First-principles data

LaTe2 in C2/m was studied in r2SCAN meta-GGA (remark: doubtful), where its mean electronic relative permittivity equals 11.10 and its long-wavelength refractive index (mean over directions) equals 3.332.
YCu₃Sb₂ in No. 164 was studied in WC, where its density of states within about 0.2 eV of the Fermi level equals 0.128 states/eV per atom.
SrAgBi in No. 186 was studied in rev-vdW-DF2, where its energy of formation equals -0.59 eV/atom.
Within HSE06 hybrid DFT, Mg₃GaO in No. 221 is found to have an energy of formation of -0.99 eV/atom.
Within DFT (PBEsol), LaCuSi₂ in No. 166 is found to have a lowest optical phonon at the zone centre (negative if imaginary) of 106.9 cm⁻¹, a resistivity from phonons at 300 K (in the basal plane) of 22.93 μΩ cm, a resistivity from phonons at 300 K (along c) of 41.41 μΩ cm, an electron-phonon coupling constant λ of 0.346 and an electrons' mean free path at 300 K of 9.368 nm.
Cd₃In₂GaAs₃S₃ in No. 8 was studied in AM05, where its theoretical smallest direct gap equals 0.242 eV.
Within MS-PBEl, InGa₄As₂Sb₃ in No. 160 is found to have a density of states within about 0.2 eV of the Fermi level of 0.029 states/eV per atom.
Fe₉Ge in No. 12 was studied in r2SCAN meta-GGA, where its lattice constant a equals 12.20 Å, its lattice constant b equals 4.043 Å, its lattice constant c equals 4.974 Å, its density equals 8.094 g/cm³, its mean distance to the nearest neighbour equals 2.466 Å and its β of the conventional cell equals 105.8 °. Experimentally, Fe0.9Ge0.1 (α solid solution, Im-3m) has a density of 7.97 g/cm³ (heat treated at 1000 C).
Ru4NiPdAl4 in Amm2 (-1% uniaxial strain along [001]) was studied in r2SCAN meta-GGA, where its theoretical band gap equals 0.00 eV.
Within DFT-LDA, Sc2HfAu2 in P-3m1 is found to have an energy of formation of -0.48 eV/atom.
Y3CuZn2 in P4/mmm was studied in DFT (PBEsol), where its elastic constant C33 equals 102.3 GPa, its elastic constant C44 equals 39.60 GPa, its Drude plasma energy (mean over directions) equals 3.431 eV, its Drude plasma energy (in the basal plane) equals 3.572 eV, its Drude plasma energy (along c) equals 3.129 eV and its resistivity times mean free path, ρλ (mean over directions) equals 14.09 10⁻¹⁶ Ω m².
Within SOGGA, Lu₃Zr in No. 221 is found to have a lowest optical phonon at the zone centre (negative if imaginary) of 97.41 cm⁻¹.